First-principles data

*(CH<sub>3</sub>)<sub>3</sub>CNH<sub>2</sub> → *CH<sub>3</sub>C(CH<sub>2</sub>)(CH<sub>3</sub>)NH<sub>2</sub> + *H on CH<sub>2</sub>CHCH<sub>2</sub>*-precovered Rh(111), 3.0 CH<sub>2</sub>CHCH<sub>2</sub>* nm⁻² (lateral cell area: 1.01 nm²) was studied in harmonic transition-state theory on optB88-vdW//rev-vdW-DF2 (remark: the same calculation in rev-vdW-DF2 missed its lab check on clean surfaces' barriers; the layer rearranges into a higher form than its reference, and a lower one may exist; may be too fast, as any rise to the separated fragments isn't counted), where its log10 of the forward rate constant in s⁻¹ (200 °C) equals 3.2, its log10 of the forward rate constant in s⁻¹ (300 °C) equals 4.8 and its log10 of the forward rate constant in s⁻¹ (400 °C) equals 5.9.